{"compound": "LiCd2GaS4", "space_group": "I-42m", "method": "PBEsol", "formation energy [eV per atom]": -0.85}
{"compound": "VS2", "space_group": "R3m", "method": "rVV10", "lowest optical phonon at the zone centre (negative if imaginary) [cm⁻¹]": 197.2}
{"compound": "CuAu-ordered CuInS2", "system": "(001)-plane biaxial strain: +1%, cell clamped out of plane", "method": "PBEsol", "energy relative to the unstrained cell [meV/atom]": 2.091, "mean in-plane stress, positive in tension [GPa]": 1.581}
{"compound": "Rb2PdCdHgCl8", "space_group": "Cm", "method": "r2SCAN", "remark": "doubtful: the cell and its end members may not have kept one structure", "energy of mixing from Rb2PdHg2Cl8 and Rb2PdCd2Cl8 in the C2/m structure [meV/atom]": 4.991}